Task: estimate the PBE0-D3(BJ) on r2SCAN+rVV10 geometries result for the reaction Si-N + HCl → Si-Cl + H-N of one molecule with one Si-N bond in Si₄O₅N₂ with an amorphous structure (one representative bond, length 1.73 Å, reacting Si center with 2 O and 2 N neighbors, departing N with 3 Si at 123° and 125° relative to the bond) (remark: a learned potential made the glass; the attacked bond doesn't fully break).
Answer: calculated Eg(Γ) of the product cell 6.06 eV

Task: estimate the r2SCAN on HSE06 geometries result for the C–vacancy complex (C_{Al}–v_{Al}) in alpha-aluminium oxide (charge 0, spin 1, about C1 symmetry, nucleus: O with 3 Al at 1.87 to 1.94 Å, 9.36 Å from the atom with the most spin) (remark: the ground state is unsure; in a test radical the isotropic part was over 25% off the all-electron value).
Answer: isotropic ¹⁷O HFCC -43.8 MHz and axial component of the ¹⁷O hyperfine tensor, (A∥ − A_iso)/2 -53.2 MHz

Task: estimate the r2SCAN+rVV10 result for the band of the Si-O stretch of OH bonded to Si (the lower in wavenumber of 2 such; 5 modes per cell) on α-quartz SiO₂(101̄0) surface with 7.6 vicinal silanols/nm² (cell area 1.3 nm²) (remark: such values missed their lab check in r2SCAN+rVV10).
Answer: ω_harm (lowest mode of the band) 897 cm⁻¹ and highest harmonic frequency in the band 919 cm⁻¹

Task: estimate the HSE06 result for Al on Ga's site next to Be on Ga's site in wurtzite GaN (P63mc) (charge 0, spin 1/2, about Cs symmetry, nucleus: Al with 4 N at 1.88 to 1.90 Å, part of the defect, 1.89 Å from the atom with the most spin) (remark: the isotropic part lacks core polarization).
Answer: ²⁷Al isotropic hyperfine coupling constant -28.0 MHz and b(²⁷Al) = (A∥ − A_iso)/2 1.14 MHz

Q: What does RPBE give for zinc(II) oxide (P6₃mc, hexagonal) (B4 phase, fixed isotropic pressure 4 GPa, shear plane (0001), shear direction [11̄00], all other stresses relaxed, hydrostatic state as the reference for stress and strain)?
A: The Cauchy shear stress τ under 1.4% shear deformation is 0.49 GPa, the Cauchy shear stress τ under 3.5% shear deformation is 1.22 GPa, the Cauchy shear stress τ under 7% shear deformation is 2.40 GPa, the Cauchy shear stress τ under 10.5% shear deformation is 3.51 GPa, the Cauchy shear stress τ under 14% shear deformation is 4.52 GPa and the Cauchy shear stress τ under 17.5% shear deformation is 5.41 GPa.

Task: estimate the r2SCAN on HSE06 geometries result for the La–La complex (La_{Hf}–La_{Hf}) in monoclinic hafnium dioxide (charge -1, spin 1/2, about C1 symmetry, nucleus: O with 2 Hf at 2.08 to 2.12 Å and 2 La at 2.38 to 2.39 Å, 2.52 Å from the atom with the most spin) (remark: this charge is never the stable one; in a test radical the isotropic part was over 25% off the all-electron value).
Answer: isotropic ¹⁷O HFCC -8.73 MHz and axial component of the ¹⁷O hyperfine tensor, (A∥ − A_iso)/2 -9.78 MHz

Q: What does r2SCAN give for Sn on In's site with added F near the interface of amorphous HfO2 on amorphous In2O3 (0.3 Å into the amorphous In2O3 from interface 1) (remark: one site in one model; shallow levels aren't counted; includes a wider rearrangement of the stack; its depth differs with its charge)?
A: The stable charge state at the a-In₂O₃ VBM is 2 e and the defect charge state with the Fermi level at the conduction band edge of amorphous In₂O₃ is 0.00 e.

Task: estimate the r2SCAN+rVV10 result for a wurtzite Al₀.₆₇Sc₀.₃₃N(0001) film sandwiched between two Mo(110) electrodes under short-circuit boundary conditions (8 cation planes thick, ordered alloy with zigzag chains of the rarer cation, bcc Mo strained to fit the film, single domain, with Y in place of all the outermost cations at its top interface, polarized toward the top interface, at the interface that the polarization points toward) (remark: not checked against measurements; an interface reacted).
Answer: density of atomic contacts across the interface between film-side N and electrode-side Mo 7.2 per nm², shortest distance from a film nitrogen atom to an electrode molybdenum atom 2.09 Å, mean interfacial bond length between film N and electrode Mo 2.14 Å, density of atomic contacts across the interface between film-side Y and electrode-side Mo 42.2 per nm², shortest distance from a film yttrium atom to an electrode molybdenum atom 2.97 Å and mean interfacial bond length between film Y and electrode Mo 3.56 Å

Task: estimate the HISS result for O-site Br (Br_{O}) in beta-gallia (O sublattice position coordinated by 3 Ga atoms, mean separation 1.91 Å, total spin magnetization 0 μB (charge state +3), 1 μB (charge state +2)) (remark: one charge is never the lowest (negative U); from an extrapolated curve; such values missed their lab check).
Answer: E_rel (q = +3, from the q = +2 geometry) 3.14 eV

Task: estimate the DD-PBE0 on HSE06 geometries result for the F–H complex (F_{O}–Hᵢ) in B1 magnesia (charge +1, spin 1/2, about C3v symmetry, nucleus: O with 1 H at 1.92 Å and 6 Mg at 2.08 to 2.16 Å, 1.92 Å from the atom with the most spin, mean of 3 alike) (remark: this charge is never the stable one).
Answer: isotropic ¹⁷O HFCC -81.2 MHz, axial component of the ¹⁷O hyperfine tensor, (A∥ − A_iso)/2 -22.0 MHz, CQ(¹⁷O) -0.95 MHz and N↑ − N↓ in the atom's Voronoi cell 0.128 electrons

Task: estimate the RPBE//r2SCAN+rVV10 result for the reaction Al* + 3 F* + Hhfac(g) → Al vacancy + AlF2(hfac)(g) + HF(g) at a top Al atom (originally bonded to 6 F) on α-AlF₃(011̄2) at the hexacoordinated surface site (1.92 nm² surface cell) (remark: r2SCAN+rVV10 missed its lab check on which materials etch).
Answer: overall reaction energy per atom removed 2.67 eV

Q: What does HISS give for H interstitial near the interfaces of Hf₀.₅Zr₀.₅O₂ on SiO₂ on Si(001) (3.1 Å into the amorphous Hf0.5Zr0.5O2 from interface 2, the first interface of SiO2 with Hf0.5Zr0.5O2, bonded to 1 O at charge +1, bonded to 2 Hf + 1 Zr at charge -1) (remark: one site in one model; the H stays a proton, with its electrons on the stack's own atoms; the same calculation in HSE06 missed its lab check)?
A: The effective Hubbard correlation energy U of the defect at charge 0 is -0.77 eV.

Q: What does RPBE give for a single Sn adatom at a close-packed step of Cu(100) (remark: the same calculation in r2SCAN+rVV10 missed its lab check on barriers)?
A: The upper-terrace diffusion barrier (hopping) is 0.424 eV, the step-edge diffusion barrier (hopping along the step's foot) is 0.191 eV, the interlayer hopping barrier Ea, upper step edge → lower terrace is 0.770 eV, the ESB for a descending hop (descent transition state relative to terrace transition state) is 0.333 eV, the energy barrier for an adatom at the upper step edge to descend by exchange with a step-edge atom is 0.380 eV and the Ehrlich–Schwöbel barrier via atomic exchange (saddle-point energy at the step minus that on the terrace) is -0.057 eV.

Task: estimate the transition-state theory on HSE06//r2SCAN+rVV10 with r2SCAN+rVV10's prefactor result for a single Mg adatom on Si(111), with one F on each top Si atom (remark: the same calculation in r2SCAN+rVV10 missed its lab check on barriers; the program warned about an electronic state; an idealized termination).
Answer: hopping rate per path in the easiest direction at 25 °C 7.7e+09 s⁻¹, hopping rate per path in the easiest direction at 100 °C 2.8e+10 s⁻¹ and hopping rate per path in the easiest direction at 250 °C 1.2e+11 s⁻¹

Task: estimate the r2SCAN+rVV10 result for the etch step *TiCl2 + HF(g) → *TiCl2-F + H (on 1 O), where F is shared with Ti (HF splitting its H-F bond) on chlorinated (110) surface of rutile TiO₂ bearing 2.6 Cl/nm² at terminal sites and 2.6 Cl/nm² at bridging sites (1.15 nm² cell, site where one titanium atom initially has bonds of 1.83, 1.84, 1.96 and 2.01 Å to oxygen and 2.47 and 2.50 Å to chlorine) (remark: not checked against measurements; includes the strain of a crowded layer; sensitive to the slab's thickness).
Answer: adsorption energy of the unreacted molecule (negative = exothermic) -0.99 eV

Q: What does r2SCAN+rVV10//rev-vdW-DF2 give for solid Fe(C4H6O2)(CO)4 (C4H6O2 has SMILES C=CC(=O)OC) (4 formula units per primitive cell of the P21/c molecular crystal) (remark: the same calculation in rev-vdW-DF2 missed its lab check on differences between like compounds)?
A: The energy of sublimation in the static-lattice approximation is 102.3 kJ/mol and the subl. enthalpy (298 K, ΔE_static − 2RT approximation) is 97.4 kJ/mol.

Q: What does r2SCAN give for a Zn atom (bonded to 4 O; 3.62 Å from the defect) at interstitial H (charge -1; as a hydroxyl; nearest metals Zn at 2.3 Å, Zn at 2.3 Å, Ga at 2.4 Å, Zn at 2.4 Å and Zn at 2.6 Å) in amorphous Ga-Zn oxide (Ga:Zn = 1:5) (remark: such values missed their lab check; a learned potential made the glass; it may ionize in a larger cell; metals trap two of the electrons, and in HSE06 such forms are almost never as stable as charge +1)?
A: The ⁶⁷Zn NMR quadrupolar coupling parameter C_Q is 23.1 MHz and the quadrupolar asymmetry parameter ηQ is 0.83.

Q: What does r2SCAN on HSE06 geometries give for Al-site Fe (Fe_{Al}) in w-aluminum nitride (charge +1, spin 2, about C3v symmetry, nucleus: Al with 4 N at 1.87 to 1.90 Å, 3.14 Å from the atom with the most spin, mean of 6 alike) (remark: the sign means little, as η is near 1)?
A: The aluminum-27 nuclear quadrupole coupling eQV_zz/h is -2.53 MHz.

Q: What does DD-PBE0 on HSE06 geometries give for the C–Ti complex (C_{Si}–Ti_{Si}) in 4H-silicon carbide (P6₃mc, hexagonal) (4H polytype, charge -1, spin 1/2, on the quasi-cubic site of Si and the quasi-cubic site of Si, about C1 symmetry, nucleus: Si with 4 C at 1.83 to 1.90 Å, 3.03 Å from the atom with the most spin) (remark: the isotropic part lacks core polarization)?
A: The ²⁹Si isotropic hf coupling (Axx + Ayy + Azz)/3 is -43.3 MHz and the anisotropic ²⁹Si hyperfine constant b (A∥ = a + 2b) is -0.74 MHz.

Task: estimate the r2SCAN+rVV10//rev-vdW-DF2 result for solid Cr(C13H19)2 (C13H19 has SMILES C=C(C)[CH-]C1=CCC2CC1C2(C)C) (molecular crystal, space group P212121, 8 formula units per primitive cell) (remark: the same calculation in rev-vdW-DF2 missed its lab check on differences between like compounds).
Answer: energy of sublimation in the static-lattice approximation 137.4 kJ/mol and subl. enthalpy (298 K, ΔE_static − 2RT approximation) 132.4 kJ/mol

Task: estimate the HSE06+D3(BJ) result for the Mo_Si defect near the amorphous SiO₂/1L MoS₂ interface (d = 5.3 Å from interface 2 into a-SiO₂, local coordination 4 × O) (remark: one site in one model).
Answer: net spin magnetic moment in charge state 0 2 μB, shortest bond length of the Mo atom, to O, charge state 0 1.884 Å, IAO partial charge on Mo (charge state 0) 1.65 e and peak single-atom spin from Hirshfeld population analysis, on Mo, in the 0 charge state 1.57 μB

Task: estimate the rev-vdW-DF2 on r2SCAN+rVV10 geometries result for the reaction Si-Si + HBr → Si-Br + H-Si of one molecule with one Si-Si bond in hydrogenated amorphous silicon (a-Si:H) containing 10% hydrogen (H₁₂Si₁₀₈ supercell) (one Si–Si bond (2.43 Å) chosen for a low-lying TS, with 4 Si around the attacked atom and 4 Si around the leaving atom, whose other bonds lie at 94°, 104° and 126° to it) (remark: barely checked against measurements; a learned potential made the glass; some cells of the glass have a lower form; probably about 0.2 eV too low, to judge by coupled cluster on molecules).
Answer: transition-state energy relative to the gas-phase molecule and pristine glass -0.20 eV

Q: What does HSE06 on r2SCAN geometries give for an O atom (bonded to 3 Ga at 1.80 to 2.06 Å) in amorphous 1:4:1 indium-gallium-zinc oxide (pristine structure from quench run 7) (remark: such values missed their lab check; a learned potential made the glass)?
A: The ¹⁷O NMR quadrupolar coupling parameter C_Q is 5.27 MHz.

Q: What does harmonic transition-state theory on optB88-vdW//rev-vdW-DF2 give for the reaction MoCp2Cl2* → MoCp2Cl* + Cl* on Mo(110) precovered with 5.7 CH3 per nm² (surface cell area 1.75 nm²) (remark: the same calculation in rev-vdW-DF2 missed its lab check on clean surfaces' barriers; an adsorbed state may be short-lived; may be too fast, as any rise to the separated fragments isn't counted)?
A: The log10 kf(200 °C) in s⁻¹ is 7.4, the log10 kf(300 °C) in s⁻¹ is 8.3 and the log10 kf(400 °C) in s⁻¹ is 9.0.

Q: What does rev-vdW-DF2 give for the reaction Si3H8* → SiH3SiHSiH3* + H* on Si-terminated tetragonal MoSi2(112) precovered with 5.6 I per nm² (1.24 nm² cell) (remark: this method missed its lab check on clean surfaces' barriers; the barrier may be far too high, as the path may not begin at the reactant's lowest pose; the surface itself rearranges; the layer rearranges into a higher form than its reference, and a lower one may exist; the search may have missed a lower arrangement of the layer)?
A: The transition-state energy relative to the gas-phase reactant is 0.80 eV and the transition-state energy relative to that on the clean surface, both referenced to the gas phase is 0.97 eV.

Q: What does r2SCAN give for an O atom (bonded to 2 In and 1 Ga; to 2 In, 1 Ga and 1 Zn without the defect; 3.70 Å from the defect) at an O vacancy (charge +2; the missing O was bonded to 1 In and 2 Ga; nearest metals Ga at 2.0 Å, In at 2.1 Å, In at 2.8 Å, Ga at 3.0 Å and Ga at 3.1 Å) in amorphous InGaZnO4 (cooled at 270 K/ps) (remark: such values missed their lab check; a learned potential made the glass)?
A: The ¹⁷O NMR quadrupolar coupling parameter C_Q is 4.64 MHz and the quadrupolar asymmetry parameter ηQ is 0.47.

Task: estimate the HISS result for V_O near the a-La₂O₃/a-SiO₂ interface (0.5 Å deep in a-La₂O₃, measured from interface 1) (remark: one site in one model; the defect moves or rebonds away from this site; a lower state of another sort isn't counted; a lower structure may be missing; the same calculation in HSE06 missed its lab check).
Answer: Fermi level above the amorphous La₂O₃ VBM at which charge states +2 and +1 have equal formation energy 2.07 eV

Q: What does LDA give for La,Mo co-doped antipolar orthorhombic Pbca ZrO₂ with 12.5% La and 6.25% Mo on the cation sites (0 GPa, Zr₂₆La₄Mo₂O₆₄ quasirandom supercell, single configuration) (remark: not checked against measurements)?
A: The energy relative to the polar o-phase (Pca2_1) is 0.4 meV per formula unit.

Q: What does r2SCAN give for substitutional C at a Si site of the coincidence interface joining Si-terminated CoSi₂(111) to N-terminated wurtzite AlN(0001̄) (substituting on the most compressed Si site, one solute atom per 1.10 nm², matched at 9:13 surface cells, rotated by 13.9°, AlN strained by 0.7% and 0.7%) (remark: not checked against measurements; an idealized interface, with no sites tried inside the AlN; may depend strongly on the coverage)?
A: The segregation energy E_seg (zero: solute substituting in bulk CoSi₂, negative: bound) is -0.35 eV.

Q: What does ωB97M-V with measured sublimation enthalpies give for the reaction Ru(acac)3(g) + 5 O3(g) → Ru(s) + 6 CO2(g) + 9 CO(g) + 21/2 H2(g) (acac: acetylacetonate) (remark: this method missed its lab check)?
A: The enthalpy of reaction at 298 K is -32.14 eV.

Q: What does HSE06 give for an O vacancy near the interface of Al2O3 on Ge(001) (0.6 Å into the amorphous Al2O3 from interface 2, the lower (001) face of Ge against Al2O3, at a site bonded to 1 Al + 2 Ge, Fermi level at the VBM of Ge, against O2 molecules) (remark: one site in one model; includes a wider rearrangement of the stack; not converged with the cell's size; not checked against measurements)?
A: The defect formation energy in charge state -2 is 5.28 eV.

Q: What does ωB97M-V/SMD//B3LYP-D4 give for the second transition state in the aqueous cleavage of the Si-O bond of SiF-O at a corner of the prism Si6O9, on the edge between its two triangles, whose other corners bear H (a cluster model of SiO2) by OH⁻ (3 further explicit waters, etchant at 1 mol/L, associative path; at this point: Si-O breaks)?
A: The Wiberg bond order between the central Si and the leaving O is 0.19, the intrinsic atomic orbital (IAO) charge on the Si center is 1.94 e and the q_IAO(leaving O) is -1.03 e.